Simulation summary

[r2SCAN on r2SCAN+rVV10 geometries] aminated m-HfO2(001) (3.8 μ-NH2 nm⁻², 3.8 μ-OH nm⁻²), surface Hf atom (bonded to 5 O and N, and to N of the adsorbate; 1.1 Å below the adsorbate-free surface's top heavy atom) beside the adsorbed product of the step N-H* + Hf(NMe2)4 → N-Hf(NMe2)3* + HNMe2, adsorbate coverage of 0.95 per nm² (remark: the surface is metastable, as it has a lower form; the product may have lower forms): Hf Bader charge (ground state) = 2.60 e, final-state Bader charge of Hf, including the core-hole charge = 2.70 e